First-principles data

formula & case & functional & remark & result \\
\hline
α-cristobalite SiO2(101) at a single-silanol coverage of 4.9 groups/nm² & etch step (*O)3Si(NH2) + HCl(g) → (*O)3SiCl + NH3(g) (HCl replacing NH2), 1.63 nm² surface cell & rev-vdW-DF2//r2SCAN+rVV10 & not checked against measurements & ΣE(isolated products) − ΣE(isolated reactants) -0.16 eV; final-state energy relative to the separated reactants (products still adsorbed) -0.37 eV; desorption energy E_des of the volatile product 0.21 eV \\
a-GaZnO (Ga:Zn = 1:1) & Zn atom (bonded to 4 O; 3.68 Å from the defect) at interstitial H (charge +1; as a hydroxyl; nearest metals Ga at 2.4 Å, Ga at 2.5 Å, Ga at 2.5 Å, Zn at 2.6 Å and Zn at 2.7 Å) & r2SCAN meta-GGA & not checked against measurements; a learned potential made the glass; without the cell's charged background, about 0.2 eV higher per unit of positive charge; with the core hole its sign may differ & ΔE_B(Zn 1s, initial state) with respect to the pristine-film Zn average 0.39 eV; Zn 1s binding energy shift without final-state effects, relative to the same atom in the absence of the defect 0.06 eV \\